BeSnPSb in Cc, No. 9 | PET-OMAD-S (machine-learned potential) | lowest q = 0 optical phonon frequency ν_opt (minus sign if imaginary): 63.46 cm⁻¹